DFT results

At the r²SCAN level, ZrSb2 [Pnma] shows a density of 7.63 g/cm³, an energy above competing phases of 7 meV/atom, a cohesive energy of 4.22 eV/atom and a states at Fermi level of 0.18 per eV per atom.

According to r2SCAN+rVV10, GeSe2Zn [P3m1] has a density of 5.31 g/cm³, an energy above competing phases of 82 meV/atom and a cohesive energy of 3.24 eV/atom.

According to r²SCAN, As2Au2Na [Cmcm] has a density of 7.49 g/cm³, an energy above competing phases of 143 meV/atom, a cohesive energy of 2.89 eV/atom and a states at Fermi level of 0.30 per eV per atom.

According to r2SCAN+rVV10, Be2F6KLi [I4_1/a] has a density of 2.31 g/cm³, an energy above competing phases of 12 meV/atom and a cohesive energy of 4.96 eV/atom.